Calculated properties

orthorhombic inverse perovskite Sr3SiO
functional: r2SCAN+rVV10
mass density: 4.02 g/cc
formation energy ΔE_cp relative to the most competing phases: -24 meV atom⁻¹
cohesive energy per atom: 4.23 eV atom⁻¹

ThB2C (space group R-3m)
functional: r²SCAN
mass density: 8.89 g/cc
formation energy ΔE_cp relative to the most competing phases: -7 meV atom⁻¹
cohesive energy per atom: 7.06 eV atom⁻¹
density of states at the Fermi energy: 0.17 per eV per atom

tetragonal W2Ta3 (space group I4/mmm, no. 139)
functional: r²SCAN
mass density: 17.73 g/cc
formation energy ΔE_cp relative to the most competing phases: 5 meV atom⁻¹
cohesive energy per atom: 8.05 eV atom⁻¹
density of states at the Fermi energy: 0.86 per eV per atom

monoclinic AuLiSe2 (space group C2/m, no. 12)
functional: r2SCAN+rVV10
mass density: 6.93 g/cc
formation energy ΔE_cp relative to the most competing phases: 28 meV atom⁻¹
cohesive energy per atom: 3.26 eV atom⁻¹
density of states at the Fermi energy: 0.10 per eV per atom

hexagonal Co3Fe (space group P-6m2, no. 187)
functional: r²SCAN
mass density: 8.77 g/cc
formation energy ΔE_cp relative to the most competing phases: 181 meV atom⁻¹
cohesive energy per atom: 4.64 eV atom⁻¹
density of states at the Fermi energy: 0.84 per eV per atom

hexagonal Ni12Y2Ge7 (space group P-6, no. 174)
functional: r²SCAN
mass density: 8.16 g/cc
formation energy ΔE_cp relative to the most competing phases: 9 meV atom⁻¹
cohesive energy per atom: 4.82 eV atom⁻¹
density of states at the Fermi energy: 0.44 per eV per atom

trigonal Ca3N2 (space group P-3m1, no. 164)
functional: r²SCAN
mass density: 2.87 g/cc
formation energy ΔE_cp relative to the most competing phases: 87 meV atom⁻¹
cohesive energy per atom: 4.03 eV atom⁻¹
observed: Ca3N2 (Ia-3): density = 2.63 g/cm³ (288 to 298 K)

Nb3P2 (space group Pnma)
functional: r²SCAN
mass density: 7.11 g/cc
formation energy ΔE_cp relative to the most competing phases: 33 meV atom⁻¹
cohesive energy per atom: 6.19 eV atom⁻¹
density of states at the Fermi energy: 0.52 per eV per atom

Hf6Co16Si7 (space group Fm-3m)
functional: r²SCAN
mass density: 10.17 g/cc
formation energy ΔE_cp relative to the most competing phases: -64 meV atom⁻¹
cohesive energy per atom: 5.66 eV atom⁻¹
density of states at the Fermi energy: 0.39 per eV per atom

trigonal BaTiP2O8 (space group P-3m1, no. 164)
functional: r²SCAN
mass density: 3.68 g/cc
cohesive energy per atom: 5.97 eV atom⁻¹

TaSb2 (space group C2/m)
functional: r²SCAN
mass density: 10.33 g/cc
formation energy ΔE_cp relative to the most competing phases: -55 meV atom⁻¹
cohesive energy per atom: 4.53 eV atom⁻¹
density of states at the Fermi energy: 0.11 per eV per atom

HfV2H4 (space group I41/a)
functional: r²SCAN
mass density: 8.33 g/cc
cohesive energy per atom: 3.93 eV atom⁻¹
density of states at the Fermi energy: 0.44 per eV per atom

hexagonal GaFeMn (space group P6_3/mmc, no. 194)
functional: r²SCAN
mass density: 7.48 g/cc
formation energy ΔE_cp relative to the most competing phases: 71 meV atom⁻¹
cohesive energy per atom: 3.67 eV atom⁻¹
density of states at the Fermi energy: 0.22 per eV per atom

Co7Zn (space group P-6m2)
functional: r²SCAN
mass density: 9.07 g/cc
formation energy ΔE_cp relative to the most competing phases: 63 meV atom⁻¹
cohesive energy per atom: 4.27 eV atom⁻¹
density of states at the Fermi energy: 0.56 per eV per atom

tetragonal MnBa2O4 (space group I4/mmm, no. 139)
functional: r²SCAN
mass density: 6.41 g/cc
formation energy ΔE_cp relative to the most competing phases: 30 meV atom⁻¹
cohesive energy per atom: 5.32 eV atom⁻¹

monoclinic InAgI4 (space group P2/c, no. 13)
functional: r2SCAN+rVV10
mass density: 5.69 g/cc
formation energy ΔE_cp relative to the most competing phases: 46 meV atom⁻¹
cohesive energy per atom: 2.39 eV atom⁻¹

Ba3SrI8 (space group I4/mmm)
functional: r²SCAN
mass density: 4.47 g/cc
formation energy ΔE_cp relative to the most competing phases: 24 meV atom⁻¹
cohesive energy per atom: 3.53 eV atom⁻¹

triclinic MoNb3O6 (space group P1, no. 1)
functional: r2SCAN+U
mass density: 6.72 g/cc
formation energy ΔE_cp relative to the most competing phases: 270 meV atom⁻¹
density of states at the Fermi energy: 0.05 per eV per atom

fluorite-type LaH2
functional: r²SCAN
mass density: 5.15 g/cc
formation energy ΔE_cp relative to the most competing phases: -17 meV atom⁻¹
cohesive energy per atom: 3.61 eV atom⁻¹
density of states at the Fermi energy: 0.30 per eV per atom
observed: density = 5.14 g/cm³ (fcc)

orthorhombic ZnZr3N (space group Cmcm, no. 63)
functional: r²SCAN
mass density: 6.86 g/cc
formation energy ΔE_cp relative to the most competing phases: -55 meV atom⁻¹
cohesive energy per atom: 5.67 eV atom⁻¹
density of states at the Fermi energy: 0.68 per eV per atom

Au2I3Cl (space group P-1)
functional: r2SCAN+rVV10
mass density: 6.67 g/cc
formation energy ΔE_cp relative to the most competing phases: 28 meV atom⁻¹
cohesive energy per atom: 2.33 eV atom⁻¹

orthorhombic Sn2Ir2Sc (space group Pmmn, no. 59)
functional: r²SCAN
mass density: 11.46 g/cc
formation energy ΔE_cp relative to the most competing phases: 24 meV atom⁻¹
cohesive energy per atom: 5.58 eV atom⁻¹
density of states at the Fermi energy: 0.27 per eV per atom

orthorhombic RhSi (space group Pnma, no. 62)
functional: r²SCAN
mass density: 7.96 g/cc
formation energy ΔE_cp relative to the most competing phases: -49 meV atom⁻¹
cohesive energy per atom: 5.89 eV atom⁻¹
density of states at the Fermi energy: 0.27 per eV per atom
observed: density = 8.071 g/cm³ (MnP type, X-ray density)

cubic LiBC4N4 (space group P-43m, no. 215)
functional: r²SCAN
mass density: 1.22 g/cc
formation energy ΔE_cp relative to the most competing phases: 445 meV atom⁻¹
cohesive energy per atom: 5.76 eV atom⁻¹
observed: density = 1.228 g/cm³ (cubic, calculated from X-ray cell)

MnCoGa (space group I4mm)
functional: r²SCAN
mass density: 7.93 g/cc
formation energy ΔE_cp relative to the most competing phases: -6 meV atom⁻¹
cohesive energy per atom: 3.84 eV atom⁻¹
density of states at the Fermi energy: 0.17 per eV per atom

AgMg2InTe4 (space group I-42m)
functional: r²SCAN
mass density: 4.78 g/cc
formation energy ΔE_cp relative to the most competing phases: 8 meV atom⁻¹
cohesive energy per atom: 2.93 eV atom⁻¹

rhombohedral TaFeMn2O6 (space group R3, no. 146)
functional: r2SCAN+U
mass density: 6.59 g/cc
formation energy ΔE_cp relative to the most competing phases: 29 meV atom⁻¹

trigonal SnSb2Te3 (space group P-3m1, no. 164)
functional: vdW-DF-cx
mass density: 6.63 g/cc
formation energy ΔE_cp relative to the most competing phases: 28 meV atom⁻¹
density of states at the Fermi energy: 0.55 per eV per atom

orthorhombic GaY4S2 (space group Cmcm, no. 63)
functional: r²SCAN
mass density: 4.82 g/cc
formation energy ΔE_cp relative to the most competing phases: 2 meV atom⁻¹
cohesive energy per atom: 5.15 eV atom⁻¹
density of states at the Fermi energy: 0.59 per eV per atom

monoclinic Al7Co2Mn2 (space group C2/m, no. 12)
functional: r²SCAN
mass density: 4.61 g/cc
formation energy ΔE_cp relative to the most competing phases: 78 meV atom⁻¹
cohesive energy per atom: 4.03 eV atom⁻¹
density of states at the Fermi energy: 0.25 per eV per atom

BaSF (space group C2/m)
functional: r²SCAN
mass density: 4.57 g/cc
formation energy ΔE_cp relative to the most competing phases: -14 meV atom⁻¹
cohesive energy per atom: 4.90 eV atom⁻¹

tetragonal Zn2CaGe2 (space group I4/mmm, no. 139)
functional: r²SCAN
mass density: 5.48 g/cc
formation energy ΔE_cp relative to the most competing phases: 22 meV atom⁻¹
cohesive energy per atom: 2.92 eV atom⁻¹
density of states at the Fermi energy: 0.21 per eV per atom